Calculations on a C atom (in C2H5; bonded to 3 H and C) of reacted ZnEt2 (split into C2H5ClZn (with Cl from the slab, on Cl) and C2H5 (on Ge)) on Cl-terminated Si₀.₅Ge₀.₅(100)-(2×1) (one Cl per dimer atom) (coverage 0.82 per nm²) with HSE06 ΔSCF on r2SCAN+rVV10 geometries (remark: its lab check passed, but had no case like this; one random arrangement of the alloy; other products may be lower) yield a C 1s BE (vs. E_vac of the adsorbate-free surface, one-point calibration to experiment) of 289.81 eV. With HSE06 ΔSCF on r2SCAN+rVV10 geometries, we obtain for a C atom (bonded to 3 H and C) of intact adsorbed RuCpEt(CO)2 on hydroxylated m-HfO₂(-111) with terminal and bridging OH coverages of 2.3 and 2.3 nm⁻² (coverage 0.76 per nm²) (remark: its lab check passed, but had no case like this) a C 1s BE (vs. E_vac of the adsorbate-free surface, one-point calibration to experiment) of 289.70 eV. Calculations on a C atom (in C4H11GaN2; bonded to 2 H and N) of the adsorbed product of the step O-Ga(NMe2)2* + H → O-Ga(NMe2)(NMeCH2)* + H2 (earlier: Ga(NMe2)3 monomer binds at O-H and loses NMe2 as HNMe2) on hydroxylated α-cristobalite SiO₂(101) (single silanols, 4.9 OH/nm²) (coverage 0.61 per nm²) with PBEsol ΔSCF on r2SCAN+rVV10 geometries (remark: its lab check passed, but had no case like this; the product may have lower forms) yield a C 1s BE (vs. E_vac of the adsorbate-free surface, one-point calibration to experiment) of 290.29 eV. Calculations on a C atom (bonded to 3 H and N; one of 8 alike) of intact adsorbed Ti(NMe2)4 on hydroxylated monoclinic ZrO₂(-111) surface (4.5 bridging OH/nm²) (coverage 0.75 per nm²) with HSE06 ΔSCF on r2SCAN+rVV10 geometries (remark: its lab check passed, but had no case like this; a bond of the surface opens) yield a C 1s BE (vs. E_vac of the adsorbate-free surface, one-point calibration to experiment) of 290.00 eV. With PBEsol ΔSCF on r2SCAN+rVV10 geometries, we obtain for a C atom (in C8H25HfN4; bonded to 3 H and N; one of 8 alike) of reacted Hf(NMe2)4 (split into C6H18HfN3 (on O) and C2H7N (with H from the slab, with no bond to the surface)) on AlN(10-10) with 1 ML of OH on Al and 1 ML of H on N (1 ML = one per top-layer atom of that element) (coverage 1.08 per nm²) (remark: its lab check passed, but had no case like this; the surface is metastable, as it has a lower form; other products may be lower) a C 1s BE (vs. E_vac of the adsorbate-free surface, one-point calibration to experiment) of 289.84 eV. Calculations on a C atom (bonded to 3 C and As) of intact adsorbed AsH2(tBu) on pristine copper (111) substrate (coverage 1.14 per nm²) with PBEsol ΔSCF on r2SCAN+rVV10 geometries (remark: its lab check passed, but had no case like this; the hole is probably overscreened in this small cell) yield a BE(C 1s) relative to the Fermi edge with single-line experimental calibration of 285.20 eV. With PBEsol ΔSCF on r2SCAN+rVV10 geometries, we obtain for a C atom (in C10H14IrO4; bonded to 3 H and C; C-C 1.50 Å; one of 2 alike) of the adsorbed product of the step O-H* + Ir(acac)3 → O-Ir(acac)2* + Hacac on hydroxylated α-Al2O3(0001), with 15.3 bridging OH per nm² (coverage 0.73 per nm²) (remark: its lab check passed, but had no case like this; the product may have lower forms) a C 1s BE (vs. E_vac of the adsorbate-free surface, one-point calibration to experiment) of 289.36 eV. With PBEsol ΔSCF on r2SCAN+rVV10 geometries, we obtain for a C atom (bonded to 2 H, C and Zn, and to Zn of the surface) of intact adsorbed ZnEt2 on hydroxylated wurtzite ZnO(0001), with 5.6 bridging OH per nm² (coverage 0.92 per nm²) (remark: its lab check passed, but had no case like this; the slab has an unscreened polarization field; the slab's own field lowers the top's lines by roughly 0.2 eV against the substrate's; at best metastable, as a reacted form is lower; a bond of the surface opens) a C 1s BE (vs. E_vac of the adsorbate-free surface, one-point calibration to experiment) of 287.76 eV. Calculations on a surface C atom (bonded to 3 C, and to O of the adsorbate; 0.1 Å above the adsorbate-free surface's top heavy atom) beside reacted acetylacetone (enol) (split into C5H7O2 (on C) and H (on C)) on (2×1)-reconstructed bare diamond(100) surface with unbuckled dimers (coverage 0.99 per nm²) with HSE06 ΔSCF on r2SCAN+rVV10 geometries (remark: other products may be lower) yield a C 1s BE (vs. E_vac of the adsorbate-free surface, one-point calibration to experiment) of 291.92 eV and a C 1s relative binding energy (substrate line set to zero) of 0.92 eV. Calculations on a C atom (in C4H12NSi; bonded to 2 H, N and C; one of 2 alike) of the adsorbed product of the step O-H* + SiH2(NEt2)2 → O-SiH2(NEt2)* + HNEt2 on OH/H-terminated Ge(100)-(2×1) (one of each per dimer, all OH on the same side of the dimer row) (coverage 0.78 per nm²) with r2SCAN ΔSCF on r2SCAN+rVV10 geometries (remark: its lab check passed, but had no case like this; the product may have lower forms) yield a C 1s BE (vs. E_vac of the adsorbate-free surface, one-point calibration to experiment) of 290.50 eV. With r2SCAN ΔSCF on r2SCAN+rVV10 geometries, we obtain for a C atom (bonded to 3 H and C) of intact adsorbed acetic acid on uncovered (111) face of In₂O₃ in its bixbyite form (coverage 0.56 per nm²) (remark: at best metastable, as a reacted form is lower) a C 1s BE (vs. E_vac of the adsorbate-free surface, one-point calibration to experiment) of 289.14 eV. With PBEsol ΔSCF on r2SCAN+rVV10 geometries, we obtain for a C atom (bonded to H and 2 C, and to Ti of the surface; one of 2 alike) of intact adsorbed MgCp2 on pristine anatase TiO₂(101) (coverage 0.86 per nm²) (remark: its lab check passed, but had no case like this; partly dissociated, with a bond stretched by over 18%) a C 1s BE (vs. E_vac of the adsorbate-free surface, one-point calibration to experiment) of 288.74 eV. Calculations on a C atom (in CO; bonded to O, and to Al of the surface) of the adsorbed product of the step Ni(CO)4 → Ni(CO)3* + CO* on pristine aluminum (111) substrate (coverage 0.91 per nm²) with PBEsol ΔSCF on r2SCAN+rVV10 geometries (remark: its lab check passed, but had no case like this; the product may have lower forms) yield a BE(C 1s) relative to the Fermi edge with single-line experimental calibration of 285.77 eV. With r2SCAN ΔSCF on r2SCAN+rVV10 geometries, we obtain for a C atom (in C4H12N2Si; bonded to 3 H and N; one of 4 alike) of the adsorbed product of the step N-SiH(NMe2)2* + H → N-Si(NMe2)2* + H2 (earlier: SiH(NMe2)3 binds at N-H and loses NMe2 as HNMe2) on β-Si₃N₄ (0001) with surface densities of 6.0 nm⁻² for NH₂ and 6.0 nm⁻² for NH (coverage 0.67 per nm²) (remark: its lab check passed, but had no case like this; the product may have lower forms) a C 1s BE (vs. E_vac of the adsorbate-free surface, one-point calibration to experiment) of 289.98 eV. With HSE06 ΔSCF on r2SCAN+rVV10 geometries, we obtain for a C atom (in C5HF6O2; bonded to O and 2 C) of reacted hexafluoroacetylacetone (enol) (split into C5HF6O2 (on Ga and N) and H (on N)) on bare GaN(10-10) (coverage 1.01 per nm²) (remark: its lab check passed, but had no case like this; other products may be lower) a C 1s BE (vs. E_vac of the adsorbate-free surface, one-point calibration to experiment) of 291.85 eV. With HSE06 ΔSCF on r2SCAN+rVV10 geometries, we obtain for a C atom (in C5HF6O2; bonded to O and 2 C; one of 2 alike) of reacted hexafluoroacetylacetone (enol) (split into C5HF6O2 (on Sn) and H (on O)) on clean rutile SnO₂(110) surface (coverage 0.78 per nm²) (remark: its lab check passed, but had no case like this; other products may be lower; less sure, as electrons probably drifted into a level that the hole pulls down) a C 1s BE (vs. E_vac of the adsorbate-free surface, one-point calibration to experiment) of 293.74 eV. With PBEsol ΔSCF on r2SCAN+rVV10 geometries, we obtain for a C atom (in C3H9Si; bonded to 3 H and Si) of the adsorbed product of the step SiMe3(NMe2) → SiMe3* + NMe2* on pristine ruthenium (0001) substrate (coverage 0.99 per nm²) (remark: its lab check passed, but had no case like this; the product may have lower forms) a BE(C 1s) relative to the Fermi edge with single-line experimental calibration of 283.71 eV. Calculations on a C atom (in C5H7O2, which has no bond to the surface; bonded to H and 2 C) of reacted acetylacetone (enol) (split into C5H7O2 (with no bond to the surface) and H (on O)) on hydroxyl-terminated MgO(111) with 13.1 bridging OH groups per square nanometer (coverage 1.09 per nm²) with HSE06 ΔSCF on r2SCAN+rVV10 geometries (remark: other products may be lower) yield a C 1s BE (vs. E_vac of the adsorbate-free surface, one-point calibration to experiment) of 287.41 eV. Calculations on a C atom (bonded to H and 2 C, and to Mo of the surface; C-C 1.44 to 1.47 Å, C-surface Mo 2.17 Å; one of 3 alike) of intact adsorbed NiCp2 on bare Mo(110) (coverage 0.89 per nm²) with r2SCAN ΔSCF on r2SCAN+rVV10 geometries (remark: its lab check passed, but had no case like this; partly dissociated, with a bond stretched by over 18%; at best metastable, as a reacted form is lower) yield a BE(C 1s) relative to the Fermi edge with single-line experimental calibration of 283.92 eV. Calculations on a C atom (in C2H6N; bonded to 3 H and N; one of 2 alike) of the adsorbed product of the step Hf(NMe2)4 → Hf(NMe2)3* + NMe2* on clean (110) surface of InAs (coverage 0.64 per nm²) with HSE06 ΔSCF on r2SCAN+rVV10 geometries (remark: its lab check passed, but had no case like this; the product may have lower forms) yield a C 1s BE (vs. E_vac of the adsorbate-free surface, one-point calibration to experiment) of 289.33 eV. Calculations on a C atom (bonded to O and Ni, and to Si of the surface) of intact adsorbed Ni(CO)4 on pristine NiSi(010) in the Pnma setting with b as the smallest lattice parameter (coverage 0.89 per nm²) with PBEsol ΔSCF on r2SCAN+rVV10 geometries (remark: its lab check passed, but had no case like this; the thin slab distorts; the surface is metastable, as it has a lower form; partly dissociated, with a bond stretched by over 18%; at best metastable, as a reacted form is lower) yield a BE(C 1s) relative to the Fermi edge with single-line experimental calibration of 285.69 eV. With r2SCAN ΔSCF on r2SCAN+rVV10 geometries, we obtain for a C atom (bonded to O and 2 C, and to O of the surface) of intact adsorbed acetylacetone (enol) on hydroxylated (0001) surface of hexagonal La₂O₃ with 10.0 OH groups per nm² (coverage 0.83 per nm²) (remark: its lab check passed, but had no case like this; one of several forms of this termination; the surface is metastable, as it has a lower form; at best metastable, as a reacted form is lower; a bond of the surface opens; a little less sure, as it converged slowly) a C 1s BE (vs. E_vac of the adsorbate-free surface, one-point calibration to experiment) of 291.26 eV. With RPBE ΔSCF on r2SCAN+rVV10 geometries, we obtain for a C atom (bonded to 3 H and C) of intact adsorbed Si(nPr)Cl3 on pristine tungsten (110) substrate (coverage 0.88 per nm²) (remark: its lab check passed, but had no case like this; at best metastable, as a reacted form is lower) a BE(C 1s) relative to the Fermi edge with single-line experimental calibration of 284.79 eV. Calculations on a C atom (in C14H17Ru; bonded to 3 C and Ru; one of 2 alike) of reacted Ru(EtCp)2 (split into C14H17Ru (on Ta) and H (on Ta)) on pristine tantalum (110) substrate (coverage 0.81 per nm²) with RPBE ΔSCF on r2SCAN+rVV10 geometries (remark: its lab check passed, but had no case like this; other products may be lower) yield a BE(C 1s) relative to the Fermi edge with single-line experimental calibration of 284.53 eV.